Simulation summary

At the PBE+D3(BJ) level, GeSi2N4 in Cc (-2% uniaxial strain along [001]) shows a calculated smallest direct gap of 3.576 eV.
According to HSE06@PBE, ZnGePAs in I2₁2₁2₁, no. 24 has a calculated smallest direct gap of 1.296 eV.
According to PBEsol, Ni₃La in R3̄m, no. 166 (under uniaxial strain of +2% in the [11̄00] direction, other dimensions fixed) (remark: doubtful) has a density of electronic states g(E) within roughly 0.4 eV on either side of the Fermi level of 0.841 states/eV per atom.
According to r2SCAN, TiHfSr₂O₆ in Pmm2, no. 25 (remark: doubtful: it includes the strain energy of another functional's geometry) has a heat of formation of -3.58 eV/atom.
At the PBE+D3(BJ) level, AlLaSe₃ in I4̄m2, no. 119 (remark: without LO-TO splitting) shows a maximum zone-center phonon frequency (no LO-TO splitting) of 338 cm⁻¹.
At the PBE level, AlPt₃Na in P6/mmm, no. 191 shows a volume of 17.5 Å³ per atom.
At the PBEsol level, PbSnSeTe in R3m (at 3 GPa) shows a volume of 28.1 Å³ per atom.
At the PBEsol level, In7N5As2 in R3m shows a density of electronic states g(E) within roughly 0.4 eV on either side of the Fermi level of 0.132 states/eV per atom.
According to PBEsol, YSi2NbO8 in I-4m2 (remark: doubtful) has a heat of formation of -3.02 eV/atom.
At the MACE-MPA-0 (machine-learned potential) level, SnSi5C6 in Pm shows a lowest zone-center optical phonon frequency (negative if imaginary) of 131.2 cm⁻¹.
Experimentally, ZnTe (F-43m) has a bulk modulus of 50 GPa. At the WC level, ZnTe in F-43m shows a bulk modulus of 51 GPa.
At the PBEsol level, NbSc₂PbO₆ in R32, no. 155 shows a density of electronic states g(E) within roughly 0.2 eV on either side of the Fermi level of 0.529 states/eV per atom.
According to MACE-MPA-0 (machine-learned potential), SnNbPb₂O₆ in P4mm, no. 99 (remark: doubtful: it relaxed to a cell whose proportions differ from the given one's by over 8%) has a heat of formation of -1.84 eV/atom.
At the PBE level, SnCd₃S₂Se₂ in P3m1, no. 156 shows a heat of formation of -0.52 eV/atom.
At the PBE level, Cd₆S₃SeTe₂ in P3m1, no. 156 shows a lattice constant a of 4.387 Å, a c lattice constant of 21.55 Å, a mass per unit volume of 5.109 g/cm3, a ⟨d_NN⟩ of 2.636 Å, a minimum distance from Cd to its nearest neighbors of 2.564 Å and a longest Cd–neighbour distance in the first coordination sphere of 2.869 Å.
At the MACE-MPA-0 (machine-learned potential) level, ordered Si₀.₅Sn₀.₅ in F4̄3m, no. 216 shows a G_VRH of 26.16 GPa, a Young's modulus E in the Hill approximation of 69.75 GPa, a c11 of 96.03 GPa, a c12 of 56.61 GPa, a c44 of 31.61 GPa and a VRH Poisson's ratio of 0.333.
According to HSE06, an isolated sheet of PtSnS₄ has a calculated smallest direct gap of 2.700 eV.
At the MACE-MPA-0 (machine-learned potential) level, AlInAsSb in Pmm2, no. 25 (at the lattice parameters of GaAlAsSb) shows a bulk modulus of 84 GPa.
According to PBEsol, pyrochlore cadmium pyrotantalate has a heat of formation of -2.31 eV/atom.
At the r2SCAN level, Ga3O4 in Fd-3m (-0.8% uniaxial strain along [001]) shows a volume of 10.9 Å³ per atom.
According to PBE+D3(BJ), 1T-niobium diselenide (-2% biaxial strain parallel to (0001)) has a lowest zone-center optical phonon frequency (negative if imaginary) of 151.3 cm⁻¹.
At the PBEsol level, an isolated sheet of WNbTe₄ shows a heat of formation of -0.24 eV/atom.
According to CHGNet 0.3.0 (machine-learned potential), Ga₄PN₃ in P4̄3m, no. 215 has a volume of 14.3 Å³ per atom.
According to PBE+U, Gd₃CaSi₈ in R32, no. 155 has a heat of formation of -0.34 eV/atom.
At the r2SCAN level, LiMoTa₂ in Fm3̄m, no. 225 (at the lattice parameters of Ta₂MoZn) (remark: without LO-TO splitting) shows a maximum zone-center phonon frequency (no LO-TO splitting) of 452 cm⁻¹.
At the PBE level, Ti₂ZrHfS₈ in C2/m, no. 12 (at the lattice parameters of HfZrSn₂S₈) shows a calculated E_gap of 0.18 eV.
According to PBE+D3, SrCd2As2 in P-3m1 (+2.4% biaxial strain in the (0001) plane) has an energy difference ΔE with respect to the unstrained lattice of 9.337 meV/atom and an average in-plane stress (σ_xx + σ_yy)/2 (tensile > 0) of 2.307 GPa.
Experiment gives unstrained ZnSe (zincblende, F-43m) a hole mass of 0.6 m_e. At the PBE level, zinc(II) selenide (under uniaxial strain of +2.4% in the [110] direction, other dimensions fixed) shows a hole effective mass m_h* harmonically averaged over directions of 0.215 mₑ, an energy difference ΔE with respect to the unstrained lattice of 3.557 meV/atom and a uniaxial stress σ (positive in tension) of 2.294 GPa.
At the PBE level, Ca3ZrSn2O9 in Cmmm shows a mass per unit volume of 4.774 g/cm3, a ⟨d_NN⟩ of 2.149 Å, a lattice constant a of 5.771 Å, a b lattice parameter of 17.45 Å, a c lattice constant of 4.097 Å and a mean bond length between the Ca site and its 12 nearest neighbours of 2.900 Å.
Measurements on Co (Fm-3m) find a saturation moment per atom of 1.751 μB (fcc, extrapolated from measurements above the hcp-fcc transformation). According to PBE, fcc cobalt has a magnetic moment of 1.68 μB/atom.
At the SevenNet-0 (machine-learned potential) level, SnMg₄SiO₈ in P2/m, no. 10 (external pressure of 6 GPa) shows a volume of 9.8 Å³ per atom.
At the r2SCAN level, Cs₂SiCl₂F₄ in I4/mmm, no. 139 (+1% biaxial strain parallel to (110)) shows a hole effective mass m_h* harmonically averaged over directions of 2.288 mₑ, an energy difference ΔE with respect to the unstrained lattice of -0.020 meV/atom and an average in-plane stress (σ_xx + σ_yy)/2 (tensile > 0) of 0.195 GPa.